Calculated properties

| Formula | Symmetry | Theory | Remark | E_form [eV per atom] |
|---|---|---|---|---|
| NbMo2PtTe8 | #10 | rev-vdW-DF2 | - | -0.1 |
| In2Ga2Sb3As | Pm | r2SCAN | - | -0.3 |
| Li2ReS3 | R-3c | PBEsol | - | -0.8 |
| Ca3Sc2O7 | #139 | SCAN+rVV10 | - | -3.0 |
| Ta5Ni | Cmmm | r2SCAN | - | 0.0 |
| IrGeTe4 | #10 | HSE06 | doubtful: it includes the strain energy of another functional's geometry | -0.2 |
| CsInHgSe2 | #67 | LDA+SOC | - | -0.4 |
| Co2NiAl5 | #166 | MACE-MPA-0 (machine-learned potential) | - | 0.0 |
| Au7Pt2 | #162 | PBEsol | - | 0.0 |
| U2Mn | P6/mmm | PBEsol | - | 0.0 |
| C8H7SbO2 | #4 | LDA | doubtful: it includes the strain energy of another functional's geometry | -0.1 |
| Ni2CrTaO6 | #146 | OFR2 | doubtful: it includes the strain energy of another functional's geometry | -1.9 |